{"compound": "amorphous InGaZnO4 (cooled at 3 K/ps)", "system": "In atom (neighbours O at 2.09, 2.14, 2.16, 2.21, 2.22 and 2.22 Å; nearest metal Ga at 3.00 Å), defect-free, quenched sample 8", "method": "HSE06 ΔSCF on r2SCAN geometries", "remark": "not checked against measurements; a learned potential made the glass", "E_B(In 3d) − ⟨E_B(In 3d, defect-free film)⟩ [eV]": -0.38}
{"compound": "anatase (titanium dioxide)", "system": "Ni_Ti", "method": "DD-RSH-CAM", "remark": "this charge state isn't settled", "closest nickel–oxygen distance, charge state -1 [angstrom]": 1.97, "off-center displacement of Ni (charge state -1) [angstrom]": 0.01, "closest nickel–oxygen distance, charge state -2 [angstrom]": 2.03, "off-center displacement of Ni (charge state -2) [angstrom]": 0.00, "closest nickel–oxygen distance, charge state -4 [angstrom]": 2.02, "off-center displacement of Ni (charge state -4) [angstrom]": 0.00}